- orthorhombic ordered ZnS0.5Se0.25Te0.25 (Pmm2, no. 25), -3% isotropic strain within the (010) plane: GGA-PBEsol lattice parameter a 3.861 Å, lattice constant b 4.079 Å, c-axis lattice parameter 10.79 Å, calculated density 5.198 g/cm³, nearest-neighbor distance averaged over all atoms 2.368 Å, shortest Se–X distance (X in the first shell) 2.404 Å
- hexagonal Sn2WZrS4 (P-6m2, no. 187): rev-vdW-DF2 lattice parameter a 3.344 Å, c-axis lattice parameter 18.25 Å, calculated density 6.020 g/cm³, nearest-neighbor distance averaged over all atoms 2.526 Å, shortest Zr–X distance (X in the first shell) 2.549 Å, maximum distance from Zr to its first-shell neighbors 2.549 Å
- orthorhombic W3N8 (Cmmm, no. 65), -0.5% isotropic strain within the (100) plane: GGA-PBE lattice parameter a 6.685 Å, lattice constant b 10.36 Å, c-axis lattice parameter 3.883 Å, calculated density 8.197 g/cm³, nearest-neighbor distance averaged over all atoms 1.961 Å, shortest W–X distance (X in the first shell) 1.942 Å
- trigonal Cd2CaP2 (P-3m1, no. 164), at 1.5 GPa: GGA-PBEsol lattice parameter a 4.226 Å, c-axis lattice parameter 6.860 Å, calculated density 5.116 g/cm³, nearest-neighbor distance averaged over all atoms 2.655 Å, shortest Cd–X distance (X in the first shell) 2.586 Å, maximum distance from Cd to its first-shell neighbors 3.091 Å; vs measured: Cd2CaP2 (CaAl2Si2 type, P-3m1) at ambient pressure: a = 4.277, c = 7.031 Å (X-ray diffraction), density 4.87 g/cm³ (X-ray density, X-ray diffraction)
- trigonal MoTiCaO6 (P312, no. 149), under uniaxial strain of -1% in the [0001] direction: r²SCAN lattice parameter a 5.132 Å, c-axis lattice parameter 4.950 Å, calculated density 4.117 g/cm³, nearest-neighbor distance averaged over all atoms 1.972 Å, shortest Mo–X distance (X in the first shell) 1.916 Å, maximum distance from Mo to its first-shell neighbors 1.916 Å
- NbReS2Te2 (P-6m2), at 1 GPa: PBE+D3(BJ) lattice parameter a 3.356 Å, c-axis lattice parameter 12.69 Å, calculated density 8.030 g/cm³, nearest-neighbor distance averaged over all atoms 2.591 Å, shortest Re–X distance (X in the first shell) 2.408 Å, maximum distance from Re to its first-shell neighbors 2.408 Å
- HfVSe4 (P2/m): PBE+D3(BJ) lattice parameter a 5.927 Å, lattice constant b 3.533 Å, c-axis lattice parameter 6.140 Å, calculated density 7.044 g/cm³, nearest-neighbor distance averaged over all atoms 2.549 Å, ∠(a, c) of the conventional cell 90.10 degrees
- rhombohedral In2Cs2Br3F3 (R3m, no. 160), +1.2% isotropic strain within the (0001) plane: LDA lattice parameter a 7.298 Å, c-axis lattice parameter 17.09 Å, calculated density 5.005 g/cm³, nearest-neighbor distance averaged over all atoms 2.530 Å, shortest In–X distance (X in the first shell) 2.074 Å, maximum distance from In to its first-shell neighbors 2.605 Å
- rhombohedral magnesium germanium nitride (MgGeN2) (R3m, no. 160), at 12 GPa: GGA-PBEsol lattice parameter a 3.121 Å, c-axis lattice parameter 15.83 Å, calculated density 4.662 g/cm³, nearest-neighbor distance averaged over all atoms 1.842 Å, mean bond length between the Mg site and its 4 nearest neighbours 1.975 Å; vs measured: MgGeN2 (Pna21) at ambient pressure: density 4.41 g/cm³ (X-ray density, X-ray powder diffraction)
- monoclinic ordered Sn0.375Si0.125Ge0.5 (Cm, no. 8), -0.5% isotropic strain within the (001) plane: GGA-PBE lattice parameter a 15.68 Å, lattice constant b 4.272 Å, c-axis lattice parameter 7.413 Å, calculated density 5.064 g/cm³, nearest-neighbor distance averaged over all atoms 2.540 Å, shortest Sn–X distance (X in the first shell) 2.601 Å
- rhombohedral Al2Ga3InP6 (R3, no. 146), under uniaxial strain of +1% in the [1-100] direction: GGA-PBEsol lattice parameter a 6.783 Å, c-axis lattice parameter 19.22 Å, calculated density 3.693 g/cm³, nearest-neighbor distance averaged over all atoms 2.373 Å, shortest Ga–X distance (X in the first shell) 2.365 Å, maximum distance from Ga to its first-shell neighbors 2.399 Å
- orthorhombic GaCoAu2F7 (Imma, no. 74): PBE+U lattice parameter a 7.680 Å, lattice constant b 10.79 Å, c-axis lattice parameter 7.529 Å
- tetragonal GaGeSbSe4 (I-4m2, no. 119), at 1.5 GPa: LDA lattice parameter a 5.449 Å, c-axis lattice parameter 10.51 Å, calculated density 6.175 g/cm³, nearest-neighbor distance averaged over all atoms 2.648 Å, shortest Ge–X distance (X in the first shell) 2.701 Å, maximum distance from Ge to its first-shell neighbors 2.727 Å
- monoclinic ordered Si0.5Ge0.5 (C2/c, no. 15), at 1 GPa: r²SCAN lattice parameter a 7.815 Å, lattice constant b 7.815 Å, c-axis lattice parameter 6.764 Å, calculated density 3.965 g/cm³, nearest-neighbor distance averaged over all atoms 2.369 Å, shortest Si–X distance (X in the first shell) 2.346 Å
- rhombohedral ordered Sn0.5Ge0.25Si0.25 (R3m, no. 160), at 0.5 GPa: GGA-PBEsol lattice parameter a 4.266 Å, c-axis lattice parameter 20.88 Å, calculated density 5.119 g/cm³, nearest-neighbor distance averaged over all atoms 2.503 Å, shortest Si–X distance (X in the first shell) 2.393 Å, maximum distance from Si to its first-shell neighbors 2.604 Å
- orthorhombic Ni7Pd2Fe2Mn (Pmm2, no. 25): GGA-PBE lattice parameter a 3.624 Å, lattice constant b 3.653 Å, c-axis lattice parameter 10.93 Å, calculated density 9.068 g/cm³, nearest-neighbor distance averaged over all atoms 2.534 Å, shortest Fe–X distance (X in the first shell) 2.471 Å
- monoclinic SnTi2ZrS8 (C2/m, no. 12): PBE+D3(BJ) lattice parameter a 23.32 Å, lattice constant b 3.520 Å, c-axis lattice parameter 6.104 Å, calculated density 3.846 g/cm³, nearest-neighbor distance averaged over all atoms 2.489 Å, ∠(a, c) of the conventional cell 104.3 degrees
- triclinic Fe2BaP2O8 (P-1, no. 2), under uniaxial strain of +1.6% in the [010] direction: r²SCAN lattice parameter a 4.791 Å, lattice constant b 4.874 Å, c-axis lattice parameter 8.394 Å, calculated density 4.580 g/cm³, nearest-neighbor distance averaged over all atoms 1.717 Å, shortest Ba–X distance (X in the first shell) 2.833 Å
- tetragonal Ni2NbHf (P4/mmm, no. 123), at 9 GPa: GGA-PBEsol lattice parameter a 3.008 Å, c-axis lattice parameter 6.211 Å, calculated density 11.49 g/cm³, nearest-neighbor distance averaged over all atoms 2.624 Å, shortest Ni–X distance (X in the first shell) 2.614 Å, maximum distance from Ni to its first-shell neighbors 3.173 Å
- rhombohedral SnAl2BaO6 (R32, no. 155), at 4.5 GPa: GGA-PBE lattice parameter a 5.364 Å, c-axis lattice parameter 13.41 Å, calculated density 6.052 g/cm³, nearest-neighbor distance averaged over all atoms 2.007 Å, mean bond length between the Sn site and its 3 nearest neighbours 2.071 Å
- trigonal lanthanum scandate (LaScO3) (P3m1, no. 156), at 8 GPa: r²SCAN lattice parameter a 3.654 Å, c-axis lattice parameter 5.672 Å, calculated density 5.869 g/cm³, nearest-neighbor distance averaged over all atoms 2.175 Å, shortest Sc–X distance (X in the first shell) 1.987 Å, maximum distance from Sc to its first-shell neighbors 2.126 Å; vs measured: LaScO3 (perovskite, Pnma) at ambient pressure: density 5.786 g/cm³ (from unit-cell volume)
- monoclinic ordered In0.5Ga0.25Al0.25N (Pm, no. 6): GGA-PBE lattice parameter a 5.469 Å, lattice constant b 3.350 Å, c-axis lattice parameter 5.865 Å, calculated density 5.909 g/cm³, nearest-neighbor distance averaged over all atoms 1.991 Å, ∠(a, c) of the conventional cell 90.07 degrees
- trigonal ordered In0.5Sc0.5N (P3m1, no. 156), P3m1 ordered phase, 50% dissimilar pairs: LDA lattice parameter a 3.505 Å, c-axis lattice parameter 10.78 Å, calculated density 5.438 g/cm³, nearest-neighbor distance averaged over all atoms 2.090 Å
- calcite-type nickel carbonate, alternating spin-up and spin-down (0001) planes: r²SCAN lattice parameter a 4.597 Å, c-axis lattice parameter 14.62 Å, calculated density 4.421 g/cm³, nearest-neighbor distance averaged over all atoms 1.445 Å; vs measured: NiCO3 (calcite type, R-3c): a = 4.598, c = 14.723 Å (299 K, X-ray diffraction); NiCO3 (rhombohedral, R-3c): density 4.389 g/cm³
- monoclinic germanium carbide (GeC) (Cm, no. 8): GGA-PBEsol lattice parameter a 10.11 Å, lattice constant b 2.932 Å, c-axis lattice parameter 6.882 Å, calculated density 5.743 g/cm³, nearest-neighbor distance averaged over all atoms 1.847 Å, ∠(a, c) of the conventional cell 106.4 degrees
- trigonal ordered In0.5Ga0.5S0.125Se0.875 (P3m1, no. 156): r2SCAN+D3(BJ) lattice parameter a 3.857 Å, c-axis lattice parameter 33.02 Å, calculated density 5.164 g/cm³, nearest-neighbor distance averaged over all atoms 2.540 Å
- Ca7Mn4Ga4Sn9 (P4/m): GGA-PBE lattice parameter a 11.11 Å, c-axis lattice parameter 4.736 Å
- 6H-ZnS (P63mc): GGA-PBEsol lattice parameter a 3.787 Å, c-axis lattice parameter 18.59 Å, calculated density 4.205 g/cm³, nearest-neighbor distance averaged over all atoms 2.320 Å, shortest Zn–X distance (X in the first shell) 2.319 Å, maximum distance from Zn to its first-shell neighbors 2.325 Å; vs measured: a = 3.82, c = 18.72 Å (6H), density 4.099 g/cm³ (6H)
- monoclinic ordered HfS0.5Se0.5Te (Cm, no. 8), -2% isotropic strain within the (100) plane: PBE+D3(BJ) lattice parameter a 26.50 Å, lattice constant b 3.687 Å, c-axis lattice parameter 6.394 Å, calculated density 7.877 g/cm³, nearest-neighbor distance averaged over all atoms 2.657 Å, shortest Hf–X distance (X in the first shell) 2.508 Å
- tetragonal ordered BaZr0.5Ti0.5O3 (P4mm, no. 99): LDA lattice parameter a 5.683 Å, c-axis lattice parameter 4.123 Å, calculated density 6.356 g/cm³, nearest-neighbor distance averaged over all atoms 2.114 Å, shortest Ti–X distance (X in the first shell) 1.803 Å, maximum distance from Ti to its first-shell neighbors 1.952 Å
- ScInGa2N4 (Pm): GGA-PBEsol lattice parameter a 5.339 Å, lattice constant b 3.336 Å, c-axis lattice parameter 5.842 Å, calculated density 5.670 g/cm³, nearest-neighbor distance averaged over all atoms 1.989 Å, ∠(a, c) of the conventional cell 90.23 degrees
- orthorhombic ordered Sn0.125Ge0.875 (Pmm2, no. 25): GGA-PBE lattice parameter a 4.147 Å, lattice constant b 13.64 Å, c-axis lattice parameter 7.184 Å, calculated density 5.126 g/cm³, nearest-neighbor distance averaged over all atoms 2.518 Å